formula & symmetry & system & theory & remark & result \\
\hline
CaIrSr$_2$ & Pnma, no. 62 & neutral Xe interstitial defect, simulation box of 32 atoms & DFT-r2SCAN & - & greatest distance moved by any host atom 0.459 Å \\
S$_3$SnSr$_2$ & C2/c, no. 15 & (001) facet, 11.9 Å thick film & HSEsol & doubtful: it includes the strain energy of another functional's geometry & E$_{surf}$ 0.45 J m-2 \\
Fe$_5$Ir$_4$ & I4/mmm, no. 139 & - & MACE-MPA-0 (machine-learned potential) & not the ground state & E$_f$ 0.00 eV per atom \\
BiMg$_8$ & I4/mmm, no. 139 & (100) facet, 14.6 Å thick film & DFT-r2SCAN & - & electron work function 3.48 eV \\